Crystal & Symmetry & Functional & Result \\
\hline
monoclinic InHg$_2$AgSe$_3$S & Cm, No. 8 & PBEsol & isotropic shear modulus μ (Hill approximation) 14.72 GPa; aggregate Young's modulus Y (VRH) 40.46 GPa; maximum phonon frequency at Γ (simulation cell) 282.5 cm-1; mixing enthalpy with respect to I$\bar{4}$2m AgHg$_2$InS$_4$ and I$\bar{4}$2m AgHg$_2$InSe$_4$ 1.550 meV per atom; Poisson's ratio (Voigt–Reuss–Hill average) 0.374; longitudinal sound velocity v$_l$ (polycrystalline) 3.272 km s⁻¹ \\
monoclinic Zn$_2$HgSe$_3$ & Cc, No. 9 & Stillinger-Weber (force field) & isotropic shear modulus μ (Hill approximation) 24.45 GPa; aggregate Young's modulus Y (VRH) 64.74 GPa; Poisson's ratio (Voigt–Reuss–Hill average) 0.324; longitudinal sound velocity v$_l$ (polycrystalline) 3.818 km s⁻¹; transverse elastic wave velocity in the polycrystal 1.949 km s⁻¹; elastic Debye temperature θ$_D$ 224.1 K \\
tetragonal Hf$_3$Ba$_4$O$_{10}$ & I4/mmm, No. 139 & PBEsol & isotropic shear modulus μ (Hill approximation) 80.50 GPa; aggregate Young's modulus Y (VRH) 203.4 GPa; C$_{11}$ 297.2 GPa; C$_{12}$ 70.59 GPa; C$_{13}$ 74.86 GPa \\
cubic ordered Sn$_{0.375}$Si$_{0.625}$ & P$\bar{4}$3m, No. 215 & PET-OMat-S (machine-learned potential) & isotropic shear modulus μ (Hill approximation) 37.92 GPa; aggregate Young's modulus Y (VRH) 94.13 GPa; C$_{11}$ 97.29 GPa; C$_{12}$ 42.29 GPa; C$_{44}$ 47.02 GPa; Poisson's ratio (Voigt–Reuss–Hill average) 0.241 \\
monoclinic ZnAg$_2$SiSe$_2$S$_2$ & Pc, No. 7 & PBEsol & isotropic shear modulus μ (Hill approximation) 20.06 GPa; aggregate Young's modulus Y (VRH) 54.58 GPa; maximum phonon frequency at Γ (simulation cell) 489.3 cm-1; mixing enthalpy with respect to Pmn21 Ag$_2$ZnSiS$_4$ and Pmn21 Ag$_2$ZnSiSe$_4$ 1.661 meV per atom; Poisson's ratio (Voigt–Reuss–Hill average) 0.361; longitudinal sound velocity v$_l$ (polycrystalline) 4.260 km s⁻¹ \\
hexagonal BiNiPd & P$\bar{6}$2m, No. 189 & HSE06 & isotropic shear modulus μ (Hill approximation) 26.61 GPa; aggregate Young's modulus Y (VRH) 74.06 GPa; C$_{11}$ 155.5 GPa; C$_{12}$ 99.61 GPa; C$_{13}$ 94.92 GPa; C$_{33}$ 137.9 GPa \\
tetragonal Al$_2$MgSe$_4$ & I$\bar{4}$2m, No. 121 & PET-MAD-S 1.6 (machine-learned potential) & isotropic shear modulus μ (Hill approximation) 21.81 GPa; aggregate Young's modulus Y (VRH) 55.48 GPa; C$_{11}$ 63.47 GPa; C$_{12}$ 44.46 GPa; C$_{13}$ 25.93 GPa; C$_{33}$ 53.07 GPa \\
tetragonal CoFeNb$_{10}$ & I4/mmm, No. 139 & PET-OMat-S (machine-learned potential) & isotropic shear modulus μ (Hill approximation) 25.84 GPa; aggregate Young's modulus Y (VRH) 73.97 GPa; maximum phonon frequency at Γ (simulation cell) 235.3 cm-1; mixing enthalpy with respect to P4/mmm Nb$_5$Fe and P4/mmm Nb$_5$Co 3.357 meV per atom; Poisson's ratio (Voigt–Reuss–Hill average) 0.431; longitudinal sound velocity v$_l$ (polycrystalline) 5.030 km s⁻¹ \\
monoclinic In$_4$Co$_6$VMn & C2/m, No. 12 & SevenNet-0 (machine-learned potential) & isotropic shear modulus μ (Hill approximation) 14.63 GPa; aggregate Young's modulus Y (VRH) 42.27 GPa; Poisson's ratio (Voigt–Reuss–Hill average) 0.445; longitudinal sound velocity v$_l$ (polycrystalline) 4.062 km s⁻¹; transverse elastic wave velocity in the polycrystal 1.278 km s⁻¹; elastic Debye temperature θ$_D$ 178.9 K \\
TaTiMo2 & C2/m & EAM (force field) & isotropic shear modulus μ (Hill approximation) 85.55 GPa; aggregate Young's modulus Y (VRH) 224.5 GPa; Poisson's ratio (Voigt–Reuss–Hill average) 0.312; longitudinal sound velocity v$_l$ (polycrystalline) 5.445 km s⁻¹; transverse elastic wave velocity in the polycrystal 2.846 km s⁻¹; elastic Debye temperature θ$_D$ 372.1 K \\
Li₂LuYSe₄ & P2/m, No. 10 & PET-MAD-S 1.6 (machine-learned potential) & isotropic shear modulus μ (Hill approximation) 28.69 GPa; aggregate Young's modulus Y (VRH) 70.74 GPa; Poisson's ratio (Voigt–Reuss–Hill average) 0.233; longitudinal sound velocity v$_l$ (polycrystalline) 3.885 km s⁻¹; transverse elastic wave velocity in the polycrystal 2.292 km s⁻¹; elastic Debye temperature θ$_D$ 267.6 K \\
monoclinic AlScCs$_2$Te$_4$ & C2, No. 5 & PET-OMAD-S (machine-learned potential) & isotropic shear modulus μ (Hill approximation) 5.02 GPa; aggregate Young's modulus Y (VRH) 13.19 GPa; maximum phonon frequency at Γ (simulation cell) 332.8 cm-1; mixing enthalpy with respect to C2/c CsAlTe$_2$ and C2/c CsScTe$_2$ -17.87 meV per atom; Poisson's ratio (Voigt–Reuss–Hill average) 0.315; longitudinal sound velocity v$_l$ (polycrystalline) 2.080 km s⁻¹ \\
cubic MgCaRb$_2$F$_6$ & Fm$\bar{3}$m, No. 225 & LDA & isotropic shear modulus μ (Hill approximation) 41.17 GPa; aggregate Young's modulus Y (VRH) 104.6 GPa; C$_{11}$ 152.3 GPa; C$_{12}$ 37.83 GPa; C$_{44}$ 32.95 GPa \\
tetragonal Ag$_2$MgSiSe$_4$ & I$\bar{4}$2m, No. 121 & PBEsol+D3(BJ)-ATM & isotropic shear modulus μ (Hill approximation) 13.08 GPa; aggregate Young's modulus Y (VRH) 36.65 GPa; C$_{11}$ 72.85 GPa; C$_{12}$ 57.67 GPa; C$_{13}$ 55.44 GPa; C$_{33}$ 74.46 GPa \\
Cs2NaLuI6 & Fm-3m & PET-MAD-S 1.6+D3(BJ) (machine-learned potential) & isotropic shear modulus μ (Hill approximation) 9.08 GPa; aggregate Young's modulus Y (VRH) 22.69 GPa; C$_{11}$ 32.14 GPa; C$_{12}$ 6.60 GPa; C$_{44}$ 7.21 GPa; Poisson's ratio (Voigt–Reuss–Hill average) 0.250 \\
tetragonal Mo$_3$W$_2$Ta & P4/mmm, No. 123 & PET-MAD-S 1.6 (machine-learned potential) & isotropic shear modulus μ (Hill approximation) 99.32 GPa; aggregate Young's modulus Y (VRH) 256.8 GPa; C$_{11}$ 352.5 GPa; C$_{12}$ 133.3 GPa; C$_{13}$ 136.4 GPa; C$_{33}$ 341.2 GPa \\
orthorhombic ordered Mg$_{0.5}$Cd$_{0.5}$Se$_{0.25}$S$_{0.75}$ & Pmm2, No. 25 & PET-OMat-S (machine-learned potential) & isotropic shear modulus μ (Hill approximation) 37.00 GPa; aggregate Young's modulus Y (VRH) 94.11 GPa; maximum phonon frequency at Γ (simulation cell) 264.8 cm-1; mixing enthalpy with respect to Pmmn MgCdS$_2$ and Pmmn MgCdSe$_2$ 13.07 meV per atom; Poisson's ratio (Voigt–Reuss–Hill average) 0.272; longitudinal sound velocity v$_l$ (polycrystalline) 5.059 km s⁻¹ \\
orthorhombic ordered CsCuS$_{0.5}$Se$_{0.5}$ & Amm2, No. 38 & PBEsol & isotropic shear modulus μ (Hill approximation) 6.59 GPa; aggregate Young's modulus Y (VRH) 17.51 GPa; Poisson's ratio (Voigt–Reuss–Hill average) 0.329; longitudinal sound velocity v$_l$ (polycrystalline) 2.505 km s⁻¹; transverse elastic wave velocity in the polycrystal 1.266 km s⁻¹ \\
tetragonal GaY$_5$ & P4/mmm, No. 123 & SevenNet-0 (machine-learned potential) & isotropic shear modulus μ (Hill approximation) 6.38 GPa; aggregate Young's modulus Y (VRH) 18.28 GPa; C$_{11}$ 55.28 GPa; C$_{12}$ 46.96 GPa; C$_{13}$ 38.52 GPa; C$_{33}$ 47.22 GPa \\
Sc6SnSiO2 & Fm-3m & MACE-MPA-0 (machine-learned potential) & isotropic shear modulus μ (Hill approximation) 48.24 GPa; aggregate Young's modulus Y (VRH) 124.1 GPa; maximum phonon frequency at Γ (simulation cell) 389.9 cm-1; mixing enthalpy with respect to Pm$\bar{3}$m Sc$_3$SnO and Pm$\bar{3}$m Sc$_3$SiO 8.461 meV per atom; Poisson's ratio (Voigt–Reuss–Hill average) 0.286; longitudinal sound velocity v$_l$ (polycrystalline) 6.129 km s⁻¹ \\
tetragonal InGaOs & I4mm, No. 107 & PBEsol & isotropic shear modulus μ (Hill approximation) 85.82 GPa; aggregate Young's modulus Y (VRH) 217.8 GPa; C$_{11}$ 256.9 GPa; C$_{12}$ 144.6 GPa; C$_{13}$ 107.9 GPa; C$_{33}$ 200.4 GPa \\
rhombohedral SrLi$_4$As$_2$ & R$\bar{3}$m, No. 166 & PET-OMat-S (machine-learned potential) & isotropic shear modulus μ (Hill approximation) 33.05 GPa; aggregate Young's modulus Y (VRH) 76.45 GPa; C$_{11}$ 93.90 GPa; C$_{12}$ 19.36 GPa; C$_{13}$ 6.50 GPa; C$_{33}$ 83.40 GPa \\
monoclinic ordered In$_{0.25}$Ga$_{0.75}$Te$_{0.25}$Se$_{0.5}$S$_{0.25}$ & Cm, No. 8 & SevenNet-0+D3(BJ) (machine-learned potential) & isotropic shear modulus μ (Hill approximation) 12.56 GPa; aggregate Young's modulus Y (VRH) 32.59 GPa; maximum phonon frequency at Γ (simulation cell) 281.3 cm-1; mixing enthalpy with respect to Cm In$_4$TeSe$_2$S and Cm Ga$_4$TeSe$_2$S 5.256 meV per atom; Poisson's ratio (Voigt–Reuss–Hill average) 0.297 \\
CsF3 & R-3m & PET-MAD-S 1.6 (machine-learned potential) & isotropic shear modulus μ (Hill approximation) 9.24 GPa; aggregate Young's modulus Y (VRH) 23.92 GPa; C$_{11}$ 37.55 GPa; C$_{12}$ 13.27 GPa; C$_{13}$ 3.38 GPa; C$_{33}$ 60.09 GPa \\